DFT results

neodymium ruthenium silicide NdRuSi (space group P4/nmm), plane: (0 0 1), along: 1 0 0; DFT (r2SCAN); ideal shear strength on the (001) plane along the a axis 4.2 GPa; γ at τ_max 18 %
gold titanium nitride Au2Ti4N3 (space group P-3m1), plane: (0 0 1), along: 1 0 0; DFT (r2SCAN); ideal shear strength on the (001) plane along the a axis 2.3 GPa; γ at τ_max 4 %
neodymium ruthenium silicide Nd2Ru3Si3 (space group P4/nmm), plane: (0 0 1), along: 1 0 0; DFT (r2SCAN); ideal shear strength on the (001) plane along the a axis 4.1 GPa; γ at τ_max 11 %